First-principles data

## 2H-NbS2
PBEsol+DMFT results
largest lasting moment of a d shell in the paramagnet: 0.248 μB
largest instantaneous moment of a d shell: 1.692 μB

## Hf3TaMn4 in P4/mmm
PBEsol+DMFT results
largest lasting moment of a d shell in the paramagnet: 0.795 μB
largest instantaneous moment of a d shell: 2.065 μB

## Pd9Ni2Te in P4/mmm, neutral Pd vacancy (site 4 of 4), 24-atom cell
PBEsol+DMFT results
largest lasting moment of a d shell in the paramagnet: 0.807 μB
largest instantaneous moment of a d shell: 1.056 μB

## TiCoAgAl in P4mm
PBEsol+DMFT results
largest lasting moment of a d shell in the paramagnet: 0.274 μB
largest instantaneous moment of a d shell: 1.645 μB

## CoNi2Al2 in R-3m
PBEsol+DMFT results
largest lasting moment of a d shell in the paramagnet: 0.323 μB
largest instantaneous moment of a d shell: 1.403 μB
mass enhancement of the quasiparticles: 1.575

## MnFe6Ga in P-6m2, neutral He interstitial, 24-atom cell
PBEsol+DMFT results
largest lasting moment of a d shell in the paramagnet: 1.153 μB
largest instantaneous moment of a d shell: 2.368 μB

## Fe5Co4 in I4/mmm
PBEsol+DMFT results
largest lasting moment of a d shell in the paramagnet: 2.306 μB
largest instantaneous moment of a d shell: 2.622 μB

## Y2TiNbSi2 in P-4m2, neutral antisite Ti on the Nb sublattice, simulation box of 24 atoms
PBEsol+DMFT results
largest lasting moment of a d shell in the paramagnet: 0.394 μB
largest instantaneous moment of a d shell: 1.755 μB